Calculated properties

Cd₃Zn₂S₃Se₂ (Imm2) by DD-r2SCANH -> theoretical largest energy gap near the Fermi level 2.396 eV, theoretical E_LUMO − E_HOMO 2.396 eV
Sn₂Si₅CGe₆ (P1), indium-for-tin substitution (In_Sn) (site 1 of 2), sublattice concentration 1/6 by HSE06 -> theoretical largest energy gap near the Fermi level 0.786 eV, theoretical E_LUMO − E_HOMO 0.000 eV